Computed values

At the r2SCAN+rVV10 level, the reaction Hf(NMe2)4 → C8H23HfN4* + H* (by C-H scission, on the surface's metal atoms; Hf(NMe2)4 = tetrakis(dimethylamido)hafnium) at a full inhibitor layer of (dimethylamino)trimethylsilane (bound by SiMe3(NMe2) → SiC3H9* + C2H6N*; 1.1 per nm²) on Ru(0001)-(2×2)-O (0.25 ML, hcp sites) (in-plane cell area 1.76 nm²) (remark: the inhibitors move aside, over an unknown barrier) shows a QTAIM charge of the reacting Ru atom at the transition state of 0.27 e, a QTAIM charge of the reacting C atom at the transition state of 0.36 e and a QTAIM charge of the reacting H atom at the transition state of -0.10 e. At the transition-state theory on HSE06-D3(BJ)//r2SCAN+rVV10 level, ZrCl4 adsorbed on a full inhibitor layer of (dimethylamino)trimethylsilane (bound by SiMe3(NMe2) + H* → SiC3H9* + C2H7N; 2.5 per nm²) on amorphous HfO2 with 6.7 OH per nm² (1.19 nm² cell, gas at 10 Pa) (remark: not checked against measurements; one patch of a glass that a learned potential made; with estimated vibrations) shows a base-10 logarithm of the equilibrium fractional coverage of the intact adsorbate at 250 °C, without reactions of -0.8. According to r2SCAN+rVV10, an inhibitor layer of iodoethane (bound by EtI → C2H5* + I*) on bare TiN(100) (1.78 nm² cell, 0.6 molecules per nm²) (remark: its electronic state is in doubt) has a surface work function of 3.80 eV. According to transition-state theory on rev-vdW-DF2//r2SCAN+rVV10, the reaction O-H* + Ru(EtCp)2 → O-Ru(EtCp)* + EtCpH (Ru(EtCp)2 = bis(ethylcyclopentadienyl)ruthenium) at a full inhibitor layer of (dimethylamino)trimethylsilane (bound by SiMe3(NMe2) + H* → SiC3H9* + C2H7N; 2.3 per nm²) on rutile SnO2(110) with 4.7 nm⁻² terminal OH and 4.7 nm⁻² bridging OH (A = 1.29 nm², P = 10 Pa) (remark: not checked against measurements; from a constrained structure, not a true saddle; its electronic state is in doubt; sensitive to the slab's thickness; with estimated vibrations) has an Arrhenius activation energy referenced to the adsorbed state at 250 °C of 5.69 eV, a log10 of the first-order rate constant for reaction of the adsorbed species, in s⁻¹, at 250 °C of -40.4 and a decadic logarithm of the reaction probability per incident molecule at 250 °C of -55.2.